Computed values

1. NiSbAsO6 [P-31c], 121Sb Mössbauer spectrum: r2SCAN meta-GGA δIS (Sb, rel. to InSb) 7.91 mm/s, Sb quadrupole interaction eQV_zz -3.21 mm/s, principal component of the electric field gradient at the antimony site 7.32 ×10²¹ V/m², Sb quadrupolar asymmetry parameter ηQ 0.00
2. C10H16BrN2S4Sb [#2], Mössbauer signal from 121Sb nuclei: r2SCAN+rVV10 δIS (Sb, rel. to InSb) -5.64 mm/s, Sb quadrupole interaction eQV_zz 7.89 mm/s, principal component of the electric field gradient at the antimony site -18.0 ×10²¹ V/m², Sb quadrupolar asymmetry parameter ηQ 0.11
3. RbSbB2O6 [#9], Mössbauer signal from 121Sb nuclei: r2SCAN meta-GGA δIS (Sb, rel. to InSb) 9.11 mm/s, Sb quadrupole interaction eQV_zz 3.04 mm/s, principal component of the electric field gradient at the antimony site -6.92 ×10²¹ V/m², Sb quadrupolar asymmetry parameter ηQ 0.85
4. LiMn2SbO6 [#146], Mössbauer signal from 121Sb nuclei: r2SCAN meta-GGA δIS (Sb, rel. to InSb) 7.50 mm/s, Sb quadrupole interaction eQV_zz -1.37 mm/s, principal component of the electric field gradient at the antimony site 3.12 ×10²¹ V/m², Sb quadrupolar asymmetry parameter ηQ 0.00
5. TlPbSbBr6 [#163], Mössbauer signal from 121Sb nuclei: r2SCAN+rVV10 δIS (Sb, rel. to InSb) -9.79 mm/s, Sb quadrupole interaction eQV_zz -0.10 mm/s, principal component of the electric field gradient at the antimony site 0.22 ×10²¹ V/m², Sb quadrupolar asymmetry parameter ηQ 0.00
6. cesium potassium aluminum antimonide (Cs2KAlSb2) [#72], Mössbauer signal from 121Sb nuclei: r2SCAN+rVV10 δIS (Sb, rel. to InSb) 0.90 mm/s, Sb quadrupole interaction eQV_zz 7.98 mm/s, principal component of the electric field gradient at the antimony site -18.2 ×10²¹ V/m², Sb quadrupolar asymmetry parameter ηQ 0.26
7. Sc2Sb [I4/mmm], 121Sb Mössbauer spectrum: r2SCAN meta-GGA δIS (Sb, rel. to InSb) 2.04 mm/s, Sb quadrupole interaction eQV_zz 0.35 mm/s, principal component of the electric field gradient at the antimony site -0.79 ×10²¹ V/m², Sb quadrupolar asymmetry parameter ηQ 0.00
8. antimony selenide bromide [#62], Mössbauer signal from 121Sb nuclei: r2SCAN+rVV10 δIS (Sb, rel. to InSb) -6.68 mm/s, Sb quadrupole interaction eQV_zz 8.87 mm/s, principal component of the electric field gradient at the antimony site -20.2 ×10²¹ V/m², Sb quadrupolar asymmetry parameter ηQ 0.12
9. LiSb(BO3)2 [P21/c], 121Sb Mössbauer spectrum: r2SCAN meta-GGA δIS (Sb, rel. to InSb) 8.88 mm/s, Sb quadrupole interaction eQV_zz 1.10 mm/s, principal component of the electric field gradient at the antimony site -2.51 ×10²¹ V/m², Sb quadrupolar asymmetry parameter ηQ 0.96
10. Y4CBiSb [#63], Mössbauer signal from 121Sb nuclei: r2SCAN+rVV10 δIS (Sb, rel. to InSb) 1.76 mm/s, Sb quadrupole interaction eQV_zz 3.26 mm/s, principal component of the electric field gradient at the antimony site -7.44 ×10²¹ V/m², Sb quadrupolar asymmetry parameter ηQ 0.03
11. yttrium palladium antimonide (Y5Pd2Sb) [#140], Mössbauer signal from 121Sb nuclei: r2SCAN meta-GGA δIS (Sb, rel. to InSb) 1.76 mm/s, Sb quadrupole interaction eQV_zz -1.08 mm/s, principal component of the electric field gradient at the antimony site 2.46 ×10²¹ V/m², Sb quadrupolar asymmetry parameter ηQ 0.00
12. SrAlSb [Pnma], 121Sb Mössbauer spectrum: r2SCAN+rVV10 δIS (Sb, rel. to InSb) 1.13 mm/s, Sb quadrupole interaction eQV_zz -10.43 mm/s, principal component of the electric field gradient at the antimony site 23.8 ×10²¹ V/m², Sb quadrupolar asymmetry parameter ηQ 0.35
13. Na3SbO(PO4)2 [#19], Mössbauer signal from 121Sb nuclei: r2SCAN meta-GGA δIS (Sb, rel. to InSb) 8.76 mm/s, Sb quadrupole interaction eQV_zz 3.78 mm/s, principal component of the electric field gradient at the antimony site -8.62 ×10²¹ V/m², Sb quadrupolar asymmetry parameter ηQ 0.18
14. SnSbAs2 [#8], Mössbauer signal from 121Sb nuclei: r2SCAN+rVV10 δIS (Sb, rel. to InSb) -3.74 mm/s, Sb quadrupole interaction eQV_zz 1.80 mm/s, principal component of the electric field gradient at the antimony site -4.10 ×10²¹ V/m², Sb quadrupolar asymmetry parameter ηQ 0.07
15. KAgSbSe3 [#11], Mössbauer signal from 121Sb nuclei: r2SCAN+rVV10 δIS (Sb, rel. to InSb) -5.58 mm/s, Sb quadrupole interaction eQV_zz 1.22 mm/s, principal component of the electric field gradient at the antimony site -2.79 ×10²¹ V/m², Sb quadrupolar asymmetry parameter ηQ 0.10
16. calcium gold antimonide (CaAu4Sb) [#216], Mössbauer signal from 121Sb nuclei: r2SCAN meta-GGA δIS (Sb, rel. to InSb) -3.51 mm/s, Sb quadrupole interaction eQV_zz 0.00 mm/s